First-principles data

Sc2InN3 (No. 59)
functional: EV93
computed bandgap energy: 1.14 eV

Li8Pb3(110) slab (No. 12), thickness t = 12.1 Å
functional: HSE06 hybrid DFT
computed bandgap energy: 0.00 eV

CuMoO4-III (P-1), (100) surface, 4.6 Å film
functional: PBEsol+DMFT
remark: not the ground state
computed bandgap energy: 0.00 eV

Zr4Cu6AlGa (No. 42)
functional: r2SCAN meta-GGA
computed bandgap energy: 0.00 eV

Zr4AsSeS4 (Cm)
functional: HSE06 hybrid DFT
computed bandgap energy: 0.00 eV

Ti3Ir(010) slab (No. 71), thickness t = 6.6 Å
functional: HSE03
computed bandgap energy: 0.00 eV
experiment: bulk Ti3Ir (A15, Pm-3n): band gap = 0 eV (a metal, no gap)

PdAu3In3Sn3(11-20) slab (No. 156), thickness t = 6.7 Å
functional: HISS
computed bandgap energy: 0.00 eV

CaPt2GaSn(100) slab (No. 129), thickness t = 8.5 Å
functional: r2SCAN+SOC
computed bandgap energy: 0.00 eV

ordered Ta0.8Nb0.2 (No. 87)
functional: r2SCAN+SOC
computed bandgap energy: 0.00 eV

Cd2OSe (I-42d), (110) surface, 3.9 Å film
functional: r2SCAN+D4
computed bandgap energy: 2.18 eV

Li4OBr2 (Fmmm)
functional: CAM-B3LYP
computed bandgap energy: 9.21 eV

La3CuO6, (110)-oriented slab, roughly 10 angstroms thick, using the ordered phase's crystallographic axes, outermost oxygen atoms replaced by sulfur
functional: DFT-LDA
computed bandgap energy: 0.48 eV

Ag4Au4Al (No. 8)
functional: HSE06 hybrid DFT
computed bandgap energy: 0.00 eV

Sn2SiSeS3 (Cm)
functional: HSE06 hybrid DFT
computed bandgap energy: 1.43 eV

Mg3Zr4 (No. 176)
functional: rev-vdW-DF2
computed bandgap energy: 0.00 eV

LaTlInBiSe4 (No. 10)
functional: rSCAN
computed bandgap energy: 0.41 eV